optB88-vdW run on orthorhombic KNbO₃, (010) in-plane biaxial strain of +1.6%, no out-of-plane cell relaxation finished: calculated smallest direct gap = 2.835 eV
optB88-vdW run on Sr₂ZnPBi (P2₁/m) finished: calculated smallest direct gap = 0.293 eV